Calculated properties

the aqueous cleavage of the Ge-O bond of Ge(GeH3)(OH)2-OGeH3 (a cluster model of germanium's native oxide) by water, 3 further explicit waters, in pure water, an alternative to the lowest path found, associative path; ωB97M-V/C-PCM//B3LYP-D4 (remark: this method missed its lab check); Gibbs energy of activation at 25 °C taken as the largest increase from the reactants or any preceding minimum: 89.6 kJ mol⁻¹
Ru(0001), with a full layer of H in fcc hollows, C atom (in C16H40N4Ta, which has no bond to the surface; bonded to 2 H, N and C; one of 6 alike) of reacted Ta(NtBu)(NEt2)3 (turned into C16H40N4Ta (with H from the slab, with no bond to the surface)), coverage 0.63 per nm²; PBEsol ΔSCF on r²SCAN+rVV10 geometries (remark: its lab check passed, but had no case like this; other products may be lower; the hole is probably overscreened in this small cell; a charge-transfer final state, so the main line may lie higher); C 1s binding energy (referenced to the Fermi level, calibrated to one measured line): 286.91 eV
TiSi₂O₆ in the amorphous state, reaction Si-O + NH3 → Si-NH2 + H-O of one molecule with one Si-O bond, at one 1.66 Å bond picked for a low transition state, with the attacked Si bonded to 4 O, and the leaving O to 1 Si and 1 Ti at an angle of 142° to the bond; rev-vdW-DF2 on r²SCAN+rVV10 geometries (remark: the same calculation in r2SCAN+rVV10 missed its lab check on reaction energies; a learned potential made the glass; other bonds change too; the search is unsure in glasses with a metal; counted from a lower form of the glass); net reaction energy E_rxn (reference: molecule in vacuum and empty glass matrix, negative values favorable): -0.11 eV
amorphous In-Ga-Zn oxide (In:Ga:Zn = 2:1:2), Zn atom (bonded to 4 O at 1.93 to 2.29 Å), defect-free, quenched sample 7; r²SCAN with semicore states (remark: such values missed their lab check; a learned potential made the glass); C_Q (e²qQ/h) of ⁶⁷Zn: 36.4 MHz
Ag(001)/wz-AlN(0001)/Ag(001) heterostructure under short-circuit conditions, 8 cation planes thick, fcc Ag strained to fit the film, abrupt single-domain model; TASK on r²SCAN+rVV10 geometries (remark: the same calculation in HSE06 missed its lab check; the electrode is strained by up to 7.0%; an electrode reconstructed); electron Schottky barrier height with polarization pointing away from the interface: 4.93 eV; electron barrier height for polarization directed toward the interface: 3.22 eV; hole barrier height for polarization directed away from the interface: 1.04 eV; hole barrier height for polarization directed toward the interface: 2.74 eV
alpha-Al₂O₃ (space group R-3c), interstitial Cu atom, net spin 1 μB at charge 0 and 0 μB at charge -1, in a metastable form at charge -1; HISS (remark: one charge is never the lowest (negative U); one vibration describes it poorly; such values missed their lab check); Huang-Rhys parameter for charge state 0, from the relaxed geometry of charge state -1: 68; ħΩ (charge 0, 0/-1 configuration coordinate): 21 meV; Huang-Rhys parameter for charge state -1, from the relaxed geometry of charge state 0: 59; ħΩ (charge -1, 0/-1 configuration coordinate): 22 meV; emission FWHM at 0 K for hole capture in charge state -1: 0.57 eV
HfZrO₄ (space group Pc), Sc incorporated on the Hf sublattice paired with Ti incorporated on the Hf sublattice, polar orthorhombic phase, Hf and Zr in alternate (001) planes, charge 0, spin 1/2, about C1 symmetry, nucleus: Zr with 7 O at 2.03 to 2.26 Å, 3.16 Å from the atom with the most spin; DD-PBE0 on HSE06 geometries (remark: a lower, rearranged state exists); Voronoi spin population of the atom: -0.004 electrons
vacancy-compensated Gd-doped Pca2₁ HfO₂, Gd on 6.25% of cation sites and vacancies on 1.56% of O sites, (001) film at -3% biaxial strain, one quasi-random Hf30Gd2O63 cell, uniform polarization reversal through the tetragonal structure; r2SCAN (remark: the same calculation in r2SCAN+rVV10 missed its lab check; real films switch at far lower fields); intrinsic switching field from the maximum slope of the energy path, forward: 15.7 MV/cm; Ec,int from the path's maximum slope, backward direction: 11.9 MV/cm
α-cristobalite SiO2(101) with 4.9 single silanols per nm², band of the antisymmetric deformation of CH3 bonded to N (11 modes per cell) at the reacting site after the step Mg-O-H* + Hf(NMe2)4 → Mg-O-Hf(NMe2)3* + HNMe2 (earlier: MgCp2 binds at O-H and loses Cp as CpH, then H2O replaces the grafted group's Cp with OH, releasing CpH), 1.6 nm² cell; r²SCAN+rVV10 (remark: such values missed their lab check in r2SCAN+rVV10; the product may have lower forms); harmonic vibrational frequency of the band's lowest mode: 1447 cm-1; max. harmonic freq. in the band: 1510 cm-1; harmonic vibrational wavenumber for light polarised along the surface normal: 1487 cm-1; harmonic frequency ω as probed by a surface-parallel IR field: 1481 cm-1
amorphous oxide with a metal composition of In:Ga:Zn = 2:3:1, O atom (bonded to 2 Ga and 1 Zn; 2.45 Å from the defect) at an O vacancy holding one H (charge -1; as H on metal; the missing O was bonded to 1 In, 2 Ga and 1 Zn; nearest metals In at 1.6 Å, Ga at 2.0 Å, Ga at 2.1 Å, Zn at 2.7 Å and Ga at 3.5 Å); LAK on r²SCAN geometries (remark: such values missed their lab check; a learned potential made the glass; it may ionize in a larger cell; metals trap two of the electrons, and in HSE06 such forms are almost never as stable as charge +1); ¹⁷O quadrupole coupling C_Q (eQV_zz/h): 4.35 MHz
bare monoclinic HfO₂ (-111) slab, band of the antisymmetric deformation of CH3 bonded to Si (mixed with the umbrella of CH3 bonded to N; 4 modes per cell) at the reacting site after the step SiMe2(NMe2)2 → SiMe2(NMe2)* + NMe2*, 1.3 nm² cell; PBEsol (remark: such values missed their lab check in r2SCAN+rVV10; the product may have lower forms); harmonic freq. (intensity-weighted avg.): 1379 cm-1
a-InZnO (In:Zn = 1:2), Zn atom (bonded to 4 O; 3.07 Å from the defect) at an O vacancy with one H 2.5 Å away (charge -1; as H on metal; the missing O was bonded to 1 In and 3 Zn; the metals nearest to the vacant site are In at 1.6 Å, Zn at 1.8 Å, Zn at 1.8 Å, Zn at 2.1 Å and In at 3.4 Å); r2SCAN (remark: such values missed their lab check; a learned potential made the glass; it may ionize in a larger cell; metals trap two of the electrons, and in HSE06 such forms are almost never as stable as charge +1); C_Q (e²qQ/h) of ⁶⁷Zn: 15.0 MHz; asymmetry parameter of the nuclear quadrupole interaction: 0.42
intact Si-N bond near the Si₃N₄/Si interface on the (001) face, 0.5 Å into the Si from interface 1, total charge 0, reaction: among the atoms of Si-N + HF, a step that breaks F-H and forms Si-F and N-H; HISS (remark: one path at one site in one model; not checked against measurements); ΔEIS vs. neutral site + HF(g): 0.15 eV; formation energy of the final state from the neutral site and gas-phase HF: 0.00 eV
H interstitial in amorphous In-Si-O (In:Si = 5:1), charge -1, with H bonded to In at 1.75 Å, In at 2.09 Å, and 2.47 Å from the nearest O; r2SCAN (remark: a learned potential made the glass; this method's wavenumbers just missed their lab check); wavenumber of the stiffest harmonic H mode: 1695 cm-1; H Bader charge: -0.40 e
hexagonal WC (space group P-6m2), vacancy-assisted Zn migration, on C's site, paired with a vacancy of C; optB86b-vdW on r²SCAN geometries (remark: the same calculation in r2SCAN missed its lab check); extrinsic diffusion activation energy (fixed vacancy concentration): 2.40 eV
cubic ZrN (space group Fm-3m), vacancy-assisted Fe migration, on N's site, paired with a vacancy of N, rich limits set by the pure elements or spontaneous vacancies, ignoring other compounds; PBEsol on r²SCAN geometries (remark: the same calculation in r2SCAN missed its lab check; diffusion in real samples may be far faster); Zr-rich activation energy for diffusion via equilibrium vacancies: 2.69 eV; N-rich activation energy for diffusion via equilibrium vacancies: 5.66 eV
reaction Cu(hfac)2(g) + SiH(CH3)3(g) → Cu(s) + Si(CH3)3(OC(CF3)(CHC(CF3)(O)))(g) + Hhfac(g), Hhfac: hexafluoroacetylacetone (enol), hfac: hexafluoroacetylacetonate; optB88-vdW//rev-vdW-DF2 (remark: this method missed its lab check, putting depositions too far uphill); electronic contribution to the reaction energy: -1.50 eV; Gibbs reaction energy at 200 °C, all gases at 1 bar each: -1.60 eV; Gibbs reaction energy at 300 °C, all gases at 1 bar each: -1.63 eV; Gibbs reaction energy at 400 °C, all gases at 1 bar each: -1.67 eV
(-111)-oriented HfF₄ surface, reaction Hf(hfac)* + 3 F* → Hf vacancy + HfF3(hfac)(g) at a top Hf atom (originally bonded to 6 F), 1.78 nm² cell; RPBE//r²SCAN+rVV10 (remark: not checked against measurements); energy required for desorption of the etch product: 0.72 eV
a-InGaO (In:Ga = 1:5), O atom (bonded to 3 Ga; 3.08 Å from the defect) at interstitial H (charge -1; as a hydroxyl; nearest metals Ga at 2.2 Å, Ga at 2.3 Å, Ga at 2.3 Å, Ga at 2.6 Å and Ga at 2.7 Å); r2SCAN (remark: not checked against measurements; a learned potential made the glass; metals trap two of the electrons, and in HSE06 such forms are almost never as stable as charge +1; includes a lasting rearrangement of the glass; without the cell's charged background, about 0.2 eV higher per unit of positive charge; with the core hole its sign may differ); O 1s BE shift (initial state only) vs. mean O BE of the defect-free film: -0.19 eV; initial-state ΔBE(O 1s) vs. the same atom without the defect: -0.07 eV
diamond cubic Si (space group Fd-3m), C on a lattice site paired with an interstitial N atom, net spin 1 μB at charge 0 and 0 μB at charge -1; HISS (remark: such values missed their lab check); emission FWHM at 0 K for hole capture in charge state -1: 0.20 eV
amorphous Ga2O3, O atom (bonded to 3 Ga; 3.26 Å from the defect) at an O vacancy with one H 2.6 Å away (charge -1; as H on metal; the missing O was bonded to 4 Ga; the metals nearest to the vacant site are Ga at 1.5 Å, Ga at 1.8 Å, Ga at 2.3 Å, Ga at 2.3 Å and Ga at 3.3 Å); r2SCAN (remark: not checked against measurements; a learned potential made the glass; metals trap two of the electrons; without the cell's charged background, about 0.2 eV higher per unit of positive charge; with the core hole its sign may differ); O 1s BE shift (initial state only) vs. mean O BE of the defect-free film: -0.02 eV; initial-state ΔBE(O 1s) vs. the same atom without the defect: -0.16 eV
cubic In₂O₃ (space group Ia-3) in which Sc replaces 1.56% of the In atoms (4.8×10²⁰ cm⁻³), periodic array of neutral dopants, site beside 6 O, at the undoped r2SCAN lattice, site symmetry 2, no spin-orbit coupling; r2SCAN (remark: not checked against measurements; another form is close in energy, and other methods may prefer it); ΔE_VBM (doped minus undoped, host cores aligned): -0.001 eV; Bloch spectral weight of the VB edge: 98 %; fraction of the valence band edge state on scandium: 0.0 %; change in CBM energy due to doping, with the host atom cores as reference: 0.047 eV; Bloch character retained by the conduction band edge: 99 %; projection of the CBM state onto Sc: 0.3 %
amorphous InGaZnO4 (cooled at 3 K/ps), Ga atom (bonded to 4 O; 3.71 Å from the defect) at an O vacancy holding one H (charge -1; as H on metal; the missing O was bonded to 1 In, 1 Ga and 1 Zn; nearest metals Zn at 1.7 Å, In at 2.0 Å, Ga at 2.6 Å, Ga at 3.4 Å and Ga at 3.6 Å); LAK on r²SCAN geometries (remark: such values missed their lab check; a learned potential made the glass; metals trap two of the electrons, and in HSE06 such forms are almost never as stable as charge +1); C_Q(⁷¹Ga): -26.1 MHz
the reaction Hf(N(CH3)2)3(Cp)* → Hf(N(CH3)2)2(Cp)* + N(CH3)2* on Si-terminated HfSi(210) (axes b < c < a); rev-vdW-DF2 (remark: this method missed its lab check; DFT didn't follow the whole path); forward activation barrier from the adsorbed reactant: 0.35 eV; ETS relative to the gas-phase reactant: -1.26 eV
clean Ge(001)-(2×1), reaction Si3H8(g) → Si3H7* + H* (dissociative adsorption) at the two atoms of one dimer (bare Ge and bare Ge), 2.56 nm² cell; transition-state theory on RPBE//r²SCAN+rVV10 (remark: r2SCAN+rVV10 missed its lab check on barriers); common logarithm of the barrier-crossing frequency per free site, in s⁻¹, from the gas at 1 Torr and 300 °C: -7.4; common logarithm of the barrier-crossing frequency per free site, in s⁻¹, from the gas at 1 Torr and 400 °C: -6.3; common logarithm of the barrier-crossing frequency per free site, in s⁻¹, from the gas at 1 Torr and 500 °C: -5.5
bare Ir(111) surface, band of the rock of CH3 bonded to Ir (mixed with the rock of CH3 bonded to Ga; 2 modes per cell) at the reacting site after the step GaMe3 → GaMe2* + Me*, 1.0 nm² cell; r²SCAN+rVV10 (remark: not checked against measurements; the product may have lower forms); IR intensity per cell with the field normal to the surface: 11 km/mol
TiBr₄/SiH₂I₂ thermal ALD process for TiSi on Si-terminated TiSi(210) (b < c < a setting), doses: 10 Pa for 2 s then 100 Pa for 10 s, with 5 s purges; a mean-field microkinetic model on r²SCAN+rVV10//rev-vdW-DF2 (worse than guessing on published processes) (remark: this model missed its lab check; some by-products' volatility is assumed; no growth of TiSi; that may be false, as this functional puts deposition too far uphill); net GPC (Si, 400 °C): 0.00 atoms/nm²; net GPC (Ti, 400 °C): 0.00 atoms/nm²
orthorhombic MoN (space group Pnma), Zn incorporated on the Mo sublattice; optB86b-vdW on r²SCAN geometries (remark: not checked against measurements; the perfect host can distort, which makes this less sure); solution energy of Zn relative to bulk Zn and bulk Mo: 1.54 eV
a-InZnO (In:Zn = 1:3), Zn atom (bonded to 3 O; to 4 O without the defect; 2.35 Å from the defect) at an O vacancy (charge +2; the missing O was bonded to 1 In and 3 Zn; nearest metals Zn at 2.3 Å, Zn at 2.3 Å, Zn at 2.5 Å, In at 2.5 Å and Zn at 3.1 Å); LAK on r²SCAN geometries (remark: such values missed their lab check; a learned potential made the glass; includes a lasting rearrangement of the glass); C_Q (e²qQ/h) of ⁶⁷Zn: 50.9 MHz
nitrided SiO₂ film on the polar 4H-SiC surfaces, O atom (bonded to 2 Si at 1.65 Å with an angle of 134°; 1.5 Å from the defect's centre; 0.9 Å into the amorphous SiO2 from the interface at the Si face (0001) of 4H-SiC) at an O vacancy with added H (charge 0; spin moment 1 μB; 1.6 Å into the amorphous SiO2 from the interface at the Si face (0001) of 4H-SiC) in a stack; HSE06 ΔSCF (remark: atoms' shifts narrowly missed their lab check; one small model of the interface; the mean of any spin-split line; a lower structure may be missing); oxygen 1s binding energy minus its average over the interior of the amorphous SiO₂ lacking the defect: -0.74 eV
amorphous oxide with a metal composition of In:Ga:Zn = 2:1:3, O atom (bonded to 2 In and 1 Zn at 1.97 to 2.13 Å), defect-free, quenched sample 6; LAK on r²SCAN geometries (remark: such values missed their lab check; a learned potential made the glass); ¹⁷O quadrupole coupling C_Q (eQV_zz/h): 5.30 MHz
zincblende SiGe, P incorporated on the Ge sublattice paired with Sb incorporated on the Si sublattice, an ordered alloy, charge +1, spin 1/2, about C3v symmetry, nucleus: Si with 4 Ge at 2.38 to 2.40 Å, 6.44 Å from the atom with the most spin, mean of 3 alike; PBEsol on HSE06 geometries; Voronoi spin population of the atom: 0.020 electrons